Computed values

An O atom (bonded to 1 In and 2 Ga at 1.89 to 2.17 Å) in amorphous InGaZnO4 cooled from the melt at 3 K/ps (no defects, quench #3) was studied in LAK on r²SCAN geometries (remark: such values missed their lab check; a learned potential made the glass), where its quadrupole coupling C_Q of ¹⁷O equals 4.84 MHz.

Within r²SCAN, a free-standing (111) nanofilm (thickness 0.62 nm) of Cu (Fm-3m) (3 atomic planes, ordered array of 9 N adatoms per nm² on the upper surface, at 300 K, current flow in the [1-21] direction) (remark: not checked against measurements; the adsorbed layer is unstable against desorbing as molecules) is found to have a ballistic conductance per width (Fermi level shifted by -0.2 eV) of 6.47 G₀/nm, a ballistic conductance per width (Fermi level shifted by -0.1 eV) of 6.67 G₀/nm, a ballistic conductance per width (Fermi level shifted by +0.1 eV) of 5.24 G₀/nm and a ballistic conductance per width (Fermi level shifted by +0.2 eV) of 4.05 G₀/nm.

Ga replacing Hf in ordered Hf0.5Zr0.5O2 (Pc) (total magnetic moment 1 μB for q = -2 and 0 μB for q = -3) was studied in r²SCAN (remark: one charge is never the lowest (negative U); the same atoms are lower as another defect; this method missed its lab check), where its transition level above valence band (-2/-3) equals 4.42 eV and its transition level below conduction band (-2/-3) equals 0.05 eV.

A Cl atom (in Cl4H2NSi2; bonded to Si; Cl-Si 2.05 Å) of the adsorbed product of the step O-Si(SiCl3)Cl2* + NH3 → O-Si(SiCl3)Cl(NH2)* + HCl (earlier: Si2Cl6 binds at O-H and loses Cl as HCl; SiCl3 = trichlorosilyl) on α-cristobalite SiO2(101) surface with 4.9 single silanol groups per nm² (surface concentration Γ = 0.61 nm⁻²) was studied in PBEsol ΔSCF on r²SCAN+rVV10 geometries (remark: its lab check passed, but had no case like this; the product may have lower forms), where its core-level Cl 2p3/2 binding energy (from the vacuum level of the adsorbate-free surface, calibrated to one measured line) equals 205.67 eV.

Within rev-vdW-DF2//r²SCAN+rVV10, the removal of one surface atom as IrH(g) on H-covered Ir(111) at a coverage of 1.3 H atoms/nm², starting from the clean surface (A = 0.76 nm² per surface cell) (remark: not checked against measurements; an upper bound) is found to have a removal energy (at the easiest site found, with any ligands taken from the surface) of 8.68 eV.

Within LDA on rescaled PBEsol geometries, the (3 -1 1) free surface of RuAl intermetallic (Pm-3m) (unreconstructed, vicinal to Al-ended (100), lowest-energy edge termination in PBEsol at midway chemical potentials, whose least coordinated atom is Al with 6 neighbours, stoichiometric) (remark: not checked against measurements) is found to have a surface energy (chemical potentials midway between the pure elements' limits) of 2.01 J/m2.

A Si dangling bond (backed by two Si and one Ge, a model of the Pb1 centre) near the interface of SiO2 on biaxially strained Si0.5Ge0.5(001) (in-plane lattice constant of Si) (1.0 Å into the Si0.5Ge0.5 from interface 1, total charge +1, reaction: Si-H + H on an anion → bare Si + H2) was studied in HISS (remark: one path at one site in one model; the products have a lower arrangement; the same calculation in HSE06 missed its lab check), where its reverse barrier equals 0.22 eV.

The reaction Hf(MeCp)2Me(OMe) → C14H19HfO* + H* (by C-H scission; Hf(MeCp)2Me(OMe) = methoxo(methyl)bis(methylcyclopentadienyl)hafnium) at a full inhibitor layer of butylphosphonic acid (bound by BuPO3H2 → PC4H10O3* + ½ H2; 5.7 per nm²), less one molecule per cell, on clean Ru(0001) surface (slab cell with a surface area of 1.57 nm²) was studied in r²SCAN+rVV10 (remark: an unconfirmed saddle; the reference layer relaxed to a lower form), where its reacting C-H distance at the transition state equals 1.87 Å, its reacting H-Ru distance at the transition state equals 2.00 Å and its reacting C-Ru distance at the transition state equals 3.23 Å.

Ta replacing Ga in α-GaN (ground-state configuration in each charge state) was studied in HSE06 (remark: not checked against measurements), where its lowest principal value of the elastic dipole (positive if it expands the crystal) (charge +1, Fermi level at the valence band top) equals 2.9 eV, its middle principal value of the elastic dipole (positive if it expands the crystal) (charge +1, Fermi level at the valence band top) equals 8.4 eV and its highest principal value of the elastic dipole (positive if it expands the crystal) (charge +1, Fermi level at the valence band top) equals 11.3 eV.

gaseous Mo(MeCp)(CO)⁻ (triplet, anion of: carbonyl(methylcyclopentadienyl)molybdenum) was studied in ωB97X-D3(BJ) (remark: a ground state's spin is unsure), where its Hirshfeld charge on the Mo atom equals 0.11 e, its Hirshfeld charge on the methylcyclopentadienyl ligand equals -0.57 e, its Hirshfeld charge on the carbonyl ligand equals -0.53 e, its Hirshfeld spin population on the Mo atom equals 1.54, its Hirshfeld spin population on the methylcyclopentadienyl ligand equals 0.23 and its Hirshfeld spin population on the carbonyl ligand equals 0.23.

Within r²SCAN + spin-orbit coupling + Boltzmann transport with a constant mean free path, the yttrium platinum boride YPt2B (P6222) (r2SCAN-relaxed structure) (remark: the same calculation in r2SCAN missed its lab check; the mean Hall coefficient's sign depends on the scattering that is assumed) is found to have an ordinary weak-field Hall coefficient at 295 K (negative if electron-like) (field along a) of 12.7 ×10⁻¹⁰ m³/C, an ordinary weak-field Hall coefficient at 295 K (negative if electron-like) (field along c) of -11.1 ×10⁻¹⁰ m³/C and an ordinary weak-field Hall coefficient at 295 K (negative if electron-like) (averaged over directions) of 4.73 ×10⁻¹⁰ m³/C.

Within HSE06, Bi atom adsorbed on the surface of a freestanding 1T-ZrS2 monolayer (remark: not checked against measurements) is found to have a binding energy of the free neutral atom to the sheet (positive if bound) of 0.43 eV.